DFT-PBEsol predicts that the point defect Pd_In[0] (site 3 of 3) in In6Pd [P4/mmm, #123] (28-atom cell, Pd-rich growth conditions) has a ΔE_f of -0.63 eV. hybrid DFT (HSE06) gives the point defect Si_W[0] (3-fold site) in C2SiTi2W [P3m1, #156] (vs. pure elements, 48 atoms/cell) (remark: doubtful: it includes the strain energy of another functional's geometry) a ΔE_f of 1.61 eV.